| Compound | Symmetry | System | Method | Remark | Result |
|---|---|---|---|---|---|
| dissociation of adsorbed Al(CH3)2Cl into adsorbed Al(CH3)Cl and CH3 on the Al/Sc-terminated Al3Sc(111) surface bearing 2.5 acetylacetonate (acac) per nm² | - | 2.03 nm² cell, acac: acetylacetonate | rev-vdW-DF2 | the barrier may be too high, as the path starts above the reactants' lowest state | Al-C bond length in the transition state (breaking bond) 2.45 Å; abs(ν_imag) at the TS, rigid slab 140 cm⁻¹; net adsorbate charge at the transition state from Bader analysis -1.17 e; zero-point energy contribution to the forward activation barrier -0.04 eV |
| amorphous gallium-zinc oxide (1:5 Ga:Zn) | - | O atom (bonded to 4 Zn; 3.50 Å from the defect) at an O vacancy (charge +2; the missing O was bonded to 4 Zn; nearest metals Zn at 2.1 Å, Zn at 2.6 Å, Zn at 2.7 Å, Zn at 2.8 Å and Zn at 3.4 Å) | HSE06 on r2SCAN geometries | such values missed their lab check; a learned potential made the glass | ¹⁷O quadrupolar coupling constant C_Q -3.20 MHz |
| gaseous Hf(N(CH3)2)2CpI | - | - | ωB97X-D3(BJ) | - | dipole moment 3.75 D |
| baddeleyite-type HfO2 | - | defect pair of copper at an interstitial site and magnesium at the hafnium position, charge 0, spin 1/2, about C1 symmetry, nucleus: O with 1 Cu at 1.93 Å and 3 Hf at 2.12 to 2.19 Å, 1.93 Å from the atom with the most spin | r2SCAN on HSE06 geometries | in a test radical the isotropic part was over 25% off the all-electron value | isotropic hyperfine interaction with the oxygen-17 nucleus -33.7 MHz; A_dip(¹⁷O) (A∥ = A_iso + 2A_dip) -16.4 MHz |
| In-Ga-Zn oxide (amorphous, 1:3:2 metal atomic ratio) | - | O atom (bonded to 1 In and 2 Ga; 3.02 Å from the defect) at an O vacancy (charge 0; the missing O was bonded to 2 In and 2 Zn; nearest metals Zn at 1.4 Å, In at 1.8 Å, Zn at 2.3 Å, In at 3.1 Å and Zn at 3.2 Å) | DFT-r2SCAN | not checked against measurements; a learned potential made the glass; with the core hole its sign may differ | initial-state O 1s core-level binding energy shift relative to the O average in the defect-free film 0.73 eV; O 1s binding energy shift without final-state effects, relative to the same atom in the absence of the defect 0.41 eV |
| β-Si3N4 | P63/m | defect pair of a nitrogen vacancy and boron at the silicon position, nitrogen site having 3 silicon neighbours, mean distance 1.73 Å, excess of spin-up over spin-down worth 0 μB at charge 0 and 1 μB at charge -1 | DFT-r2SCAN | one charge is never the lowest (negative U); such values missed their lab check | Franck–Condon relaxation energy in charge state 0 after a vertical transition from charge state -1 0.83 eV; Huang–Rhys factor for lattice relaxation after the charge-state change -1 → 0, evaluated in charge state 0 16; effective harmonic phonon energy of the q = 0 potential energy curve in the 0/-1 configuration coordinate diagram 43 meV; Franck–Condon relaxation energy in charge state -1 after a vertical transition from charge state 0 0.74 eV; Huang–Rhys factor for lattice relaxation after the charge-state change 0 → -1, evaluated in charge state -1 15; effective harmonic phonon energy of the q = -1 potential energy curve in the 0/-1 configuration coordinate diagram 41 meV |
| zinc-blende GaAs | F-43m | interstitial Ti, net spin 2 μB at charge +2 and 3 μB at charge +1 | HISS | such values missed their lab check | photoluminescence linewidth at 0 K for recombination of a conduction-band electron with the defect in charge state +2 0.12 eV; free-to-bound emission linewidth at 0 K (hole capture in charge state +1) 0.12 eV |
| α-cristobalite SiO2(101) with 4.9 single silanols per nm² | - | reaction O-AlH2(NMe3)* + H2O → O-AlH(OH)(NMe3)* + H2 (co-reactant's ligand exchange; following O-H* + AlH3(NMe3) → O-AlH2(NMe3)* + H2; the grafted Al is bonded to one O of the surface), 1.63 nm² cell | transition-state theory on RPBE//r2SCAN+rVV10 | r2SCAN+rVV10 missed its lab check on barriers; a higher saddle may lie on the way | log10(kf/s⁻¹) at 300 °C starting from the adsorbed pre-reaction complex 6.3; log10(kf/s⁻¹) at 400 °C starting from the adsorbed pre-reaction complex 7.0 |
| Ni3Si | Pm-3m | tungsten at an interstitial site | PBEsol on r2SCAN geometries | not checked against measurements; it pushes an atom of Ni off its site | solution energy of W relative to bulk W 5.02 eV |
| FeF3(01-12) at its fivefold site | - | reaction Fe* + 3 F* + 3 CH4(g) → Fe vacancy + Fe(CH3)3(g) + 3 HF(g) at a top Fe atom (originally bonded to 5 F), 1.33 nm² cell | RPBE//r2SCAN+rVV10 | r2SCAN+rVV10 missed its lab check on which materials etch | overall reaction energy per removed atom 6.74 eV |
| amorphous In-Ga oxide (In:Ga = 1:2) | - | O atom (bonded to 1 In and 2 Ga at 1.88 to 2.08 Å), defect-free, quenched sample 3 | HSE06 on r2SCAN geometries | such values missed their lab check; a learned potential made the glass | ¹⁷O quadrupolar coupling constant C_Q 4.86 MHz |
| MoS2 monolayer with 1.4 added F atoms/nm² | - | recoil ejection of F from the surface, momentum imparted along the outward normal to the topmost atom, F, held to the surface by 1 F-S bond, 1.40 nm² surface cell at 0 K | r2SCAN+rVV10 on r2SCAN geometries | not checked against measurements | unrelaxed removal energy of neutral F (all atoms fixed) 2.50 eV |